Calculated properties

DFT-PBEsol predicts that monoclinic Cd2Sn2As2BiSb in C2 has a transverse speed of sound in a polycrystal of 1.697 km/s and an elastic Debye temperature of 179.0 K.
MACE-MPA-0 (machine-learned potential) gives triclinic Na2InSbI3Br3 in P1 a transverse speed of sound in a polycrystal of 1.070 km/s and an elastic Debye temperature of 104.9 K.
DFT-r2SCAN gives triclinic Bi5SbO8S in P1 a transverse speed of sound in a polycrystal of 1.591 km/s and an elastic Debye temperature of 195.2 K.
SevenNet-0 (machine-learned potential) predicts that monoclinic Cu2ZnGeTeS3 in Cm has a transverse speed of sound in a polycrystal of 1.841 km/s and an elastic Debye temperature of 223.7 K.
DFT-PBEsol gives trigonal Ag3AlGa2S6 in P31m a transverse speed of sound in a polycrystal of 2.388 km/s and an elastic Debye temperature of 303.6 K.
PET-OMAD-S (machine-learned potential) gives monoclinic ordered Hf2AlSi1.5Ge0.5 in Cm a transverse speed of sound in a polycrystal of 2.804 km/s and an elastic Debye temperature of 363.5 K.
DFT-PBEsol gives monoclinic Zr2HgI2Br2 in C2/m a transverse speed of sound in a polycrystal of 1.213 km/s and an elastic Debye temperature of 127.2 K.
DFT-PBEsol predicts that monoclinic ordered CuTa0.75Nb0.25O3 in C2 has a transverse speed of sound in a polycrystal of 2.016 km/s and an elastic Debye temperature of 278.8 K.
MACE-MPA-0+D3(BJ) (machine-learned potential) gives monoclinic AgHg2InSeS3 in Cm a transverse speed of sound in a polycrystal of 1.296 km/s and an elastic Debye temperature of 147.2 K.
PET-OMAD-S (machine-learned potential) predicts that monoclinic ordered Hf0.75Zr0.25Ge in Cm has a transverse speed of sound in a polycrystal of 2.422 km/s and an elastic Debye temperature of 306.8 K.
DFT-PBEsol predicts that triclinic Cs2Hg3Pb2S8 in P-1 has a transverse speed of sound in a polycrystal of 1.149 km/s and an elastic Debye temperature of 124.1 K.
DFT-PBEsol predicts that orthorhombic LiAgO in Cmmm has a transverse speed of sound in a polycrystal of 2.534 km/s and an elastic Debye temperature of 369.6 K.